Formula	Case	Functional	Remark	Result
melt-quenched amorphous In–Ga–Zn–O (14.3 at.% In, 14.3 at.% Ga, 14.3 at.% Zn and 57.1 at.% O)	Tl_{In} defect, average over sites	DFT-HSE06	this method failed its lab check; a learned potential made the glass; the carrier often lies away from the defect	(+/0) level relative to the valence band maximum 0.44 eV; donor ionization energy (+/0) 2.25 eV
amorphous In40O60	Mg_In center, mean over sites	DFT-r2SCAN	the same calculation in HSE06 failed its lab check; a learned potential made the glass	acceptor ionization energy (0/−) 0.22 eV
amorphous ZrO2	interstitial C, mean over sites	DFT-r2SCAN	the same calculation in HSE06 failed its lab check; a learned potential made the glass	(2−/3−) level relative to the valence band maximum 3.80 eV; (3−/4−) level relative to the valence band maximum 2.62 eV; (4+/2+) level relative to the valence band maximum 2.07 eV; (2+/0) level relative to the valence band maximum 2.83 eV; (+/−) level relative to the valence band maximum 2.82 eV; (0/2−) level relative to the valence band maximum 2.85 eV
amorphous TeO2	Ti on Te's site, mean over sites	DFT-HSE06	this method failed its lab check; a learned potential made the glass; the carrier often lies away from the defect	(+/0) level relative to the valence band maximum 0.72 eV; donor ionization energy (+/0) 3.20 eV; (0/2−) level relative to the valence band maximum 2.64 eV; (0/2−) level's depth below the conduction band minimum 1.29 eV
amorphous Al25Si12.5O62.5	Ge_Al center, mean over sites	DFT-HSE06	this method failed its lab check; a learned potential made the glass; HSE06 spreads holes too much in silica	(+/0) level relative to the valence band maximum 3.72 eV; donor ionization energy (+/0) 2.02 eV; acceptor ionization energy (0/−) 3.23 eV; (0/−) level's depth below the conduction band minimum 2.51 eV; (+/−) level relative to the valence band maximum 3.47 eV; (+/−) level's depth below the conduction band minimum 2.26 eV
amorphous Si40N40O20	Pb_Si center, mean over sites	DFT-HSE06	this method failed its lab check in oxides; a learned potential made the glass; the carrier often lies away from the defect	(+/0) level relative to the valence band maximum 0.25 eV; donor ionization energy (+/0) 4.43 eV
amorphous Ta28.57O71.43	Pd_Ta center, mean over sites	DFT-HSE06	this method failed its lab check; a learned potential made the glass	(3−/4−) level relative to the valence band maximum 4.20 eV; (3−/4−) level's depth below the conduction band minimum 0.69 eV; (0/2−) level relative to the valence band maximum 1.91 eV; (0/2−) level's depth below the conduction band minimum 2.98 eV; (−/3−) level relative to the valence band maximum 2.25 eV; (−/3−) level's depth below the conduction band minimum 2.64 eV
amorphous Zr16.67Si16.67O66.67	holes trapped by the film itself, mean over sites	DFT-HSE06	this method failed its lab check; a learned potential made the glass	(2+/+) level relative to the valence band maximum 1.20 eV; (2+/+) level's depth below the conduction band minimum 4.37 eV; (+/0) level relative to the valence band maximum 0.85 eV; donor ionization energy (+/0) 4.71 eV; (2+/0) level relative to the valence band maximum 1.02 eV; (2+/0) level's depth below the conduction band minimum 4.54 eV
amorphous Hf33.33O66.67	vanadium atom occupying a hafnium site, mean over sites	DFT-HSE06	this method failed its lab check; a learned potential made the glass	(+/0) level relative to the valence band maximum 1.80 eV; donor ionization energy (+/0) 3.82 eV; acceptor ionization energy (0/−) 2.74 eV; (0/−) level's depth below the conduction band minimum 2.88 eV; (−/2−) level relative to the valence band maximum 4.39 eV; (−/2−) level's depth below the conduction band minimum 1.23 eV
amorphous SiO2	S on Si's site, mean over sites	DFT-HSE06	this method failed its lab check; a learned potential made the glass; HSE06 spreads holes too much in silica	(2+/0) level relative to the valence band maximum 2.56 eV; (2+/0) level's depth below the conduction band minimum 4.94 eV
amorphous TiO2	interstitial Co, mean over sites	DFT-HSE06	this method failed its lab check; a learned potential made the glass; the carrier often lies away from the defect	(+/0) level relative to the valence band maximum 3.56 eV; donor ionization energy (+/0) 0.68 eV; (2+/0) level relative to the valence band maximum 3.56 eV; (2+/0) level's depth below the conduction band minimum 0.69 eV
amorphous HfAl2O5	Co on Hf's site, mean over sites	DFT-HSE06	this method failed its lab check; a learned potential made the glass	acceptor ionization energy (0/−) 1.03 eV; (0/−) level's depth below the conduction band minimum 4.71 eV; (−/2−) level relative to the valence band maximum 2.42 eV; (−/2−) level's depth below the conduction band minimum 3.31 eV